## Re2Os4Ir3Be6 (I4/mmm)
r2SCAN results
bulk modulus: 288 GPa

## KLaTi2S6 (C2/m)
r2SCAN results
bulk modulus: 26 GPa